Computed values

WC gives hexagonal YbAu2 [No. 191] (remark: doubtful: it includes the strain energy of another functional's geometry) a formation energy of -0.7 eV atom⁻¹.